Computed values

non-crystalline InGaZnO₄ formed by cooling at 3 kelvin per picosecond, H atom (of a hydroxyl; nearest O at 0.968 and 2.64 Å; its O has Ga at 2.03 Å (which has 5 O), In at 2.26 Å (6 O), Zn at 2.38 Å (5 O)) at interstitial H (charge +1; as a hydroxyl; nearest metals Ga at 2.5 Å, Zn at 2.7 Å, Zn at 2.7 Å, In at 2.8 Å and Zn at 2.8 Å) | r2SCAN (remark: such values missed their lab check, which had only other elements; a learned potential made the glass) | ²H quadrupolar coupling constant (C_Q): 0.299 MHz | quadrupole asymmetry parameter η: 0.02